Calculated properties

- half-Heusler LiMgSb(211) surface: DFT-r2SCAN surface energy 0.71 J/m²
- indium selenide In3Se4 (space group R-3m): DFT-r2SCAN energy of formation -0.65 eV per atom
- Ti8Al4CN3 (space group P-3m1), (10-10) surface: DFT-r2SCAN work function 4.00 eV
- Gd3CuO6 (space group P-1): DFT-r2SCAN volume 13.4 Å³ per atom
- intermetallic FeGa2Al6 (space group P4/nbm): DFT-r2SCAN density 3.98 g/cm³, energy above competing phases 115 meV/atom, cohesive energy 3.53 eV/atom, states at Fermi level 0.37 per eV per atom
- tungsten rhenium boride WReB (space group Fmmm), (021) slab: DFT-r2SCAN work function 4.69 eV
- tantalum germanide TaGe (space group Cmcm): DFT-r2SCAN density 12.59 g/cm³, energy above competing phases 279 meV/atom, cohesive energy 5.97 eV/atom, states at Fermi level 0.55 per eV per atom
- Zr2Ru5SiB2 (space group P4/mbm): r²SCAN, Reuss's bound at 300 K Reuss bulk modulus at 300 K by r2SCAN 251.5 GPa
- InSbTe3 (space group R3m): DFT-HSE06 (remark: without spin-orbit coupling) calculated band gap 0.15 eV
- Fe4AlSi3 (space group P4/mmm), (112) surface, no spin: DFT-r2SCAN work function 4.86 eV
- intermetallic Ni6CuAl(112) surface (space group P4/mmm): RPBE adsorption energy of H by RPBE -0.59 eV, adsorption energy of CH3 by RPBE 0.70 eV, adsorption energy of H less that of CH3 by RPBE -1.28 eV
- lutetium sulfide Lu5S2 (space group C2/c): DFT-r2SCAN bulk modulus 66 GPa
- intermetallic La12Ni6Zn (space group Im-3): DFT-r2SCAN density 6.61 g/cm³, energy above competing phases -2 meV/atom, cohesive energy 4.26 eV/atom, states at Fermi level 0.90 per eV per atom
- BaSiN2 (space group Cmce): DFT-r2SCAN density-of-states mass of the electrons 2.48 mₑ, density-of-states mass of the holes 1.27 mₑ, electrons' least distance to the next band, among the states near their edge 0.00 eV, electron mass in the lightest direction 0.80 mₑ, electron mass in the heaviest direction 1.15 mₑ, distance from the electrons' edge to the other spin's 0.00 eV
- Bi(N3)3 (bismuth triazide) (space group P-1): r²SCAN+rVV10 density 4.14 g/cm³, energy above competing phases 567 meV/atom, cohesive energy 4.05 eV/atom
- cadmium zinc telluride CdZn2Te3 (space group Cc): DFT-HSE06 net moment 0.00 μB per atom
- AcSi2 (space group I41/amd), (105) surface: DFT-r2SCAN work function 3.42 eV
- intermetallic AuBi2 (space group I4/mmm), neutral missing Bi atom (v(Bi)), Bi-rich: r²SCAN+rVV10 defect formation energy 0.00 eV
- zinc chromium titanium nitride Zn8CrTi7N16 (space group P1): DFT-r2SCAN energy of formation -0.97 eV per atom
- lanthanum platinum oxide La4PtO8 (space group C2/m): r²SCAN+U+rVV10 net moment 0.00 μB per atom
- Ca2InAsN4 (space group Pmn2_1): DFT-HSE06 net moment 0.00 μB per atom
- Ca2Ge3O8 (space group R-3m): DFT-HSE06 net moment 0.00 μB per atom
- CrCu3Si8P12 (space group P1): DFT-r2SCAN bulk modulus 101 GPa
- monoclinic double perovskite La2MgHfO6: DFT-HSE06 calculated least direct gap 6.19 eV, density 7.29 g/cm³, energy above competing phases 14 meV/atom